Q: What does rVV10 give for a two-dimensional crystal of monoclinic As1 Ge1 Se1 in No. 12 (5 layers) (remark: doubtful: the gap is so narrow that the bands may be crossed or inverted)?
A: The computed band gap is 0.09 eV.

Task: estimate the HSE06 result for the orthorhombic Ga2 Ru1 (001) surface in No. 70 (13.0 Å film).
Answer: computed band gap 0.00 eV
In the lab, bulk Ga2 Ru1 (Fddd) shows a band gap of 0.42 eV (thermal gap).

Task: estimate the HSE06 result for tetragonal Ag2 Ca3 Zn1 in No. 123.
Answer: computed band gap 0.00 eV

Task: estimate the HSE06 result for the (100) surface of VTe4 in P4/mcc (19.1 Å film).
Answer: computed band gap 0.00 eV

Task: estimate the SG4 result for SiO2 in P6222.
Answer: computed band gap 5.70 eV
As measured, SiO2 (quartz, P3121) has a band gap of 9.0 eV (approximate).

Task: estimate the HSE06 result for the (110) surface of Zr3Ti2Ag in P4/mmm (4.3 Å film).
Answer: computed band gap 0.00 eV

Task: estimate the GGA-PBEsol result for tetragonal Fe1 Na1 P1 in No. 129.
Answer: computed band gap 0.00 eV

Q: What does GGA-PBEsol give for a (110)-oriented film of Ba2 Zn1 (about 12 Å thick, with Hf for the outermost Ba)?
A: The computed band gap is 0.00 eV.

Task: estimate the HSE06 result for monoclinic Al2 Ge2 O7 in No. 15.
Answer: computed band gap 5.61 eV

Q: What does r²SCAN+SOC give for cubic Ga2 La1 Sc1 in No. 225?
A: The computed band gap is 0.00 eV.

Q: What does vdW-DF-C09 give for tetragonal SrZrO3 in I4/mcm?
A: The computed band gap is 3.59 eV.

Q: What does HSE06 give for a (11-20) film of YNi2Ga (about 12 Å thick (on the ordered crystal's own axes), with Sn for the outermost Ga)?
A: The computed band gap is 0.00 eV.

Task: estimate the TM result for the hexagonal B6 Sc2 Ti1 (10-10) surface in No. 191 (9.3 Å film).
Answer: computed band gap 0.00 eV

Task: estimate the HSE06 result for Pb3Se2S in Cmcm.
Answer: computed band gap 0.24 eV

Q: What does HSE06 give for Cd2ZnS2Se in Cmc21?
A: The computed band gap is 2.34 eV.

Task: estimate the r²SCAN result for the (11-20) surface of AuSn2Bi in R-3m (6.4 Å film).
Answer: computed band gap 0.00 eV

Q: What does PBEsol+D3(BJ) give for the monoclinic Ba1 O4 Te1 (001) surface in No. 14 (6.8 Å film)?
A: The computed band gap is 2.45 eV.

Q: What does GGA-PBEsol give for monoclinic Hf6 N5 in No. 12?
A: The computed band gap is 0.00 eV.

Q: What does TPSSh give for tetragonal Ga1 Sb1 in No. 136?
A: The computed band gap is 0.66 eV.
In the lab, Ga1 Sb1 (cubic, F-43m) shows a band gap of 0.7 eV (300 K).

Q: What does MS-B86bl give for the hexagonal Ga1 La1 Pd1 (10-10) surface in No. 189 (18.6 Å film)?
A: The computed band gap is 0.00 eV.

Task: estimate the HISS result for cubic Ta1 W1 in No. 227.
Answer: computed band gap 0.00 eV

Q: What does rMS-RPBEl give for the rhombohedral Au2 In2 Ni3 (0001) surface in No. 166 (20.0 Å film)?
A: The computed band gap is 0.00 eV.

Task: estimate the r²SCAN result for the hexagonal ordered ScP0.5As0.5 (11-20) surface in No. 194 (3.8 Å film).
Answer: computed band gap 1.20 eV

Q: What does HSE06 give for orthorhombic Al1 Cu9 In2 in No. 71?
A: The computed band gap is 0.00 eV.

Task: estimate the HSE06 result for a (001)-oriented film of Ba1 Ge1 Ni1 (about 8 Å thick (on the ordered crystal's own axes)).
Answer: computed band gap 0.00 eV

Q: What does GGA-PBEsol give for the (11-20) surface of TbPtP in P-6m2 (10.2 Å film)?
A: The computed band gap is 0.00 eV.

Task: estimate the HSE06 result for the tetragonal Au2 Cu2 Sb1 Sn1 (100) surface in No. 107 (4.2 Å film).
Answer: computed band gap 0.00 eV

Task: estimate the HSE06 result for cubic F6 K1 Rb2 Rh1 in No. 225.
Answer: computed band gap 4.74 eV

Q: What does r²SCAN+rVV10 give for LaYMo2O8 in I-4m2?
A: The computed band gap is 0.00 eV.

Q: What does HSEsol give for Ba5AgZn4 in P4/mmm?
A: The computed band gap is 0.00 eV.

Q: What does HSE06 give for the rhombohedral Ni2 Rh1 Sc4 (0001) surface in No. 166 (14.4 Å film)?
A: The computed band gap is 0.00 eV.

Task: estimate the HSE06 result for the tetragonal La2 Ni2 Sn1 (100) surface in No. 127 (11.2 Å film).
Answer: computed band gap 0.00 eV